DFT results

1. Si, interstitial Mo atom (Mo_i), charge +1, spin 1/2, about C3v symmetry, nucleus: Si with 4 Si at 2.36 to 2.37 Å, 5.93 Å from the atom with the most spin, mean of 3 alike: HSE06 hybrid DFT (remark: sensitive to the k-mesh; the isotropic part lacks core polarization) smallest-magnitude principal value of the ²⁹Si hyperfine tensor -5.29 MHz, middle principal silicon-29 HFC value by magnitude -5.34 MHz, ²⁹Si A-tensor eigenvalue of greatest magnitude -8.42 MHz
2. second transition state in the aqueous cleavage of the Si-C bond of Si(CH2SiH3)F2-CH2SiH3 (a cluster model of SiC or SiCO) by acid hydrolysis with H3O⁺, 3 further explicit waters, etchant at 1 mol/L, direct path with no adduct; at this point: Si-O forms, Si-C breaks and H transfer: ωB97M-V/SMD//B3LYP-D4 Wiberg bond order between the central Si and the leaving C 0.57, intrinsic atomic orbital (IAO) charge on the Si center 1.92 e, IAO partial charge of the leaving carbon atom -1.04 e, Wiberg bond index of the forming Si–O bond 0.04
3. a-HfO2 on a-SiO2, O vacancy with added F (charge +1; 0.1 Å into the amorphous HfO2 from the interface; nearest its centre are F at 0.0 Å, Si at 1.6 Å and Hf at 2.3 Å) in a stack: PBEsol on HSE06 geometries (remark: atoms' shifts narrowly missed their lab check; one small model of the interface) defect-induced Si 2p core-level binding-energy shift without final-state effects, for an individual atom 1.6 Å from the defect centre 1.35 eV, defect-induced Hf 4f core-level binding-energy shift without final-state effects, for an individual atom 2.3 Å from the defect centre 0.49 eV, defect-induced O 1s core-level binding-energy shift without final-state effects, for an individual atom 2.5 Å from the defect centre 0.60 eV, defect-induced O 1s core-level binding-energy shift without final-state effects, for an individual atom 2.6 Å from the defect centre 0.73 eV, initial-state O 1s BE shift due to the defect for the atom with the lower of 2 distinct values 2.7 Å from its center 0.49 eV, initial-state ΔBE(O 1s) due to the defect (single atom, higher ΔBE of 2 site types 2.7 Å from defect center) 0.85 eV
4. a-SiO2 (4.1 OH/nm²), reaction O-H* + Ru(EtCp)(NC4H4) → O-Ru(EtCp)* + pyrrole (Ru(EtCp)(NC4H4) = (ethylcyclopentadienyl)(pyrrolyl)ruthenium) at a full inhibitor layer of acetic acid (bound by AcOH + OH* → C2H3O2* + H2O; 3.4 per nm²), 1.45 nm² cell, gas at 10 Pa: transition-state theory on rev-vdW-DF2//r²SCAN+rVV10 (remark: not checked against measurements; from a constrained structure, not a true saddle; one patch of a glass that a learned potential made; the separated products may be too high; the slab has a lower form; with estimated vibrations) log10 of the net turnover frequency in s⁻¹ at 150 °C, neglecting competing reactions -23.4, log10 of the net turnover frequency in s⁻¹ at 250 °C, neglecting competing reactions -19.3, log10 of the net turnover frequency in s⁻¹ at 350 °C, neglecting competing reactions -16.6
5. the gas-phase ion-pair formation e⁻ + ZnEt(NiPr2) → ZnEt⁻ + NiPr2⁺ (rearranged) + e⁻: B2GP-PLYP-D3(BJ)//ωB97X-D3(BJ) (remark: not checked against measurements) thermodynamic threshold (T = 0 K) 7.42 eV
6. amorphous In-Ga-Zn oxide (In:Ga:Zn = 2:3:1), In atom (neighbours O at 2.10, 2.17, 2.23 and 2.36 Å; H at 1.80 Å; nearest metal Ga at 3.17 Å; 1.8 Å from the defect) at an O vacancy holding one H (charge 0; as H on metal; the missing O was bonded to 1 In, 1 Ga and 1 Zn; nearest metals In at 1.9 Å, Zn at 2.1 Å, Ga at 2.3 Å, In at 3.3 Å and In at 3.4 Å): HSE06 on r²SCAN geometries (remark: not checked against measurements; a learned potential made the glass; it may ionize in a larger cell; this method's Ga and In couplings were 30 to 70% too small in two measured radicals; the isotropic part lacks core polarization; this form is never the stable one in HSE06) ¹¹⁵In hyperfine tensor average (A_xx + A_yy + A_zz)/3 -343 MHz, smallest-magnitude eigenvalue of the In-115 hyperfine matrix -314 MHz, middle eigenvalue of the In-115 hyperfine matrix (ordered by magnitude) -356 MHz, ¹¹⁵In HFCC (largest-magnitude principal component) -361 MHz
7. CCHCHCHC adsorbed on CsCl-type RuSi(110) with Ru/Si termination: optB88-vdW//rev-vdW-DF2 (remark: the same calculation in rev-vdW-DF2 missed its lab check) ΔE_f [CH4(g)/H2(g) reference] 6.52 eV
8. antiferroelectric orthorhombic (Pbca) ZrO2 doped with nitrogen at 6.25% of the anion sites and compensated by vacancies at 3.12% of the oxygen sites, stress-free, Zr32O58N4 cell: DFT-LDA (remark: not checked against measurements; the polar phase is strongly distorted; a more distorted form of the stress-free polar phase is lower) ΔE relative to the polar Pca2_1 phase -17.7 meV per formula unit
9. the reaction Mo(CH2CHCH2)Cp(CO)* → Mo(CH2CHCH2)(CO)* + (Cp)* on Mo(110): harmonic transition-state theory on r²SCAN+rVV10//rev-vdW-DF2 (remark: the same calculation in rev-vdW-DF2 missed its lab check on barriers; DFT didn't follow the whole path) 200 °C forward rate constant, log10(k/s⁻¹) 1.9, 300 °C forward rate constant, log10(k/s⁻¹) 3.9, 400 °C forward rate constant, log10(k/s⁻¹) 5.3, log10 of the reverse rate coefficient in s⁻¹ per surface site at 300 °C, for unit coverages of the reacting species -1.1
10. clean copper (111) surface, tetrakis(dimethylamido)hafnium adsorbed on a full inhibitor layer of pyrrole (bound by pyrrole → C4H4N* + ½ H2; 4.0 per nm²), less one molecule per cell,, 1.48 nm² cell: r²SCAN+rVV10 (remark: the inhibitors move aside, over an unknown barrier) nearest-neighbour distance from the molecule's Hf to inhibitor N 2.43 Å, d_min(N_molecule–Cu_surface) 2.07 Å, vertical distance of the precursor's Hf above the undisturbed layer's highest heavy atom -0.4 Å, net Bader charge on the adsorbed molecule 0.29 e
11. a-HfO2 (6.7 OH/nm²), C6H6 adsorbed, 1.19 nm² cell: transition-state theory on ωB97M-V//r²SCAN+rVV10 (remark: not checked against measurements; one patch of a glass that a learned potential made) Arrhenius E_des for intact molecular desorption at 250 °C 0.66 eV, log10(k_des/s⁻¹) for molecular desorption at 150 °C 7.2, log10(k_des/s⁻¹) for molecular desorption at 250 °C 8.8, log10(k_des/s⁻¹) for molecular desorption at 350 °C 9.8, log10(k_des/s⁻¹) for molecular desorption at 450 °C 10.5
12. gallium arsenide (GaAs) in F-43m, periodically ordered alloy containing 1 C_Ga per 8 Ga lattice sites, neutral Ga7CAs8 cell of symmetry F-43m, in tension along [111], other stresses relaxed: r2SCAN meta-GGA (remark: not checked against measurements; the structure may change to another form before the highest stress; the functionals may not fail in the same way; run without spin, though a magnetic state lies lower at the highest stress; earlier instabilities weren't tested) tensile σ_ideal (first true-stress peak) 10.2 GPa, engineering tensile strain at peak stress 20 %, change in ideal tensile strength relative to the pure host -22.7 %